| crystal | symmetry | theory | W-site bond length averaged over the 14 nearest neighbours [Å] |
|---|---|---|---|
| NbW | No. 11 | r²SCAN | 2.974 |